O<sub>2</sub>Pb in Pnma, No. 62 was studied in HSE06 hybrid DFT (remark: doubtful: the average over energy may be far from the value at the Fermi level itself, and can even change the other way), where its electronic DOS in a window of about ±0.4 eV centered on the Fermi energy equals 0.161 states/eV per atom.
The K<sub>Ba</sub> defect in Ba<sub>2</sub>GaGePt<sub>6</sub> in R-3m, No. 166 (1 in 6) was studied in r2SCAN meta-GGA, where its electronic DOS in a window of about ±0.4 eV centered on the Fermi energy equals 0.346 states/eV per atom.
FeMnNi<sub>8</sub>Pt<sub>2</sub> in C2/m, No. 12 was studied in r2SCAN+rVV10, where its electronic DOS in a window of about ±0.4 eV centered on the Fermi energy equals 0.753 states/eV per atom, its degree of spin polarisation around E<sub>F</sub> equals -59.13 %, its maximum local spin moment equals 3.793 μ_B and its enthalpy of mixing ΔH<sub>mix</sub> from the Cmmm end members MnPtNi<sub>4</sub> and FePtNi<sub>4</sub> equals -2.721 meV atom⁻¹.
The Y<sub>La</sub> defect in CuLaO<sub>3</sub> in R-3c, No. 167 (1 in 8) was studied in HSE06 hybrid DFT, where its electronic DOS in a window of about ±0.4 eV centered on the Fermi energy equals 0.180 states/eV per atom.
AlInSb<sub>2</sub> in Amm2, No. 38 was studied in r2SCAN meta-GGA (remark: doubtful: the cells may differ in a second way, such as a distortion that only some of them made, so their differences needn't come from the stated change), where its electronic DOS in a window of about ±0.4 eV centered on the Fermi energy equals 0.353 states/eV per atom.
Within DFT (PBEsol), the Sc<sub>Mo</sub> defect in cubic perovskite BaMoO<sub>3</sub> in Pm-3m, No. 221 (1 in 8) is found to have an electronic DOS in a window of about ±0.4 eV centered on the Fermi energy of 0.324 states/eV per atom.
Al<sub>2</sub>La<sub>3</sub>O<sub>9</sub>Ti in Cmmm, No. 65 was studied in DFT (PBEsol), where its electronic DOS in a window of about ±0.4 eV centered on the Fermi energy equals 0.281 states/eV per atom, its degree of spin polarisation around E<sub>F</sub> equals 28.60 % and its maximum local spin moment equals 0.493 μ_B.
Within HSE06 hybrid DFT, P substituting for N (site 6 of 7) in Nb2Mo6CN7 in P3m1 (14.3% P) is found to have an electronic DOS in a window of about ±0.4 eV centered on the Fermi energy of 0.296 states/eV per atom.
HfMo<sub>8</sub>Nb<sub>2</sub> in C2/m, No. 12 was studied in rev-vdW-DF2, where its electronic DOS in a window of about ±0.4 eV centered on the Fermi energy equals 0.601 states/eV per atom.
The Cd<sub>Pd</sub> defect in PdTe<sub>2</sub> in P-3m1, No. 164 (16.7% Cd) was studied in LDA (VWN), where its electronic DOS in a window of about ±0.4 eV centered on the Fermi energy equals 0.503 states/eV per atom.
The In<sub>Co</sub> defect in CsCl-type CoSi (12.5% In) was studied in r2SCAN-L, where its electronic DOS in a window of about ±0.4 eV centered on the Fermi energy equals 0.632 states/eV per atom, its degree of spin polarisation around E<sub>F</sub> equals -38.69 % and its maximum local spin moment equals 0.423 μ_B.
HfN<sub>6</sub>W<sub>3</sub>Zr<sub>2</sub> in P3, No. 143 was studied in DFT-LDA, where its electronic DOS in a window of about ±0.4 eV centered on the Fermi energy equals 0.174 states/eV per atom.
Within r2SCAN+SOC, the Y<sub>Sc</sub> defect in Al<sub>2</sub>Sc in P6<sub>3</sub>/mmc, No. 194 (1 in 12) is found to have an electronic DOS in a window of about ±0.4 eV centered on the Fermi energy of 0.544 states/eV per atom.
The Cu<sub>Mn</sub> defect in AlMn in Pm-3m, No. 221 (1 in 16) was studied in DFT (PBEsol), where its electronic DOS in a window of about ±0.4 eV centered on the Fermi energy equals 0.951 states/eV per atom, its degree of spin polarisation around E<sub>F</sub> equals -69.64 %, its total spin moment per cell equals 27.02 μ_B and its maximum local spin moment equals 2.224 μ_B.
The neutral V<sub>Zr</sub> defect (site 4 of 4) in Ni<sub>5</sub>ScSn<sub>5</sub>Zr<sub>4</sub> in R3m, No. 160 (45-atom cell) was studied in SOGGA11, where its electronic DOS in a window of about ±0.4 eV centered on the Fermi energy equals 0.616 states/eV per atom.
Pb substituting for Zr in ZrS in P4/nmm (1 in 16) was studied in r2SCAN+SOC, where its electronic DOS in a window of about ±0.4 eV centered on the Fermi energy equals 0.538 states/eV per atom.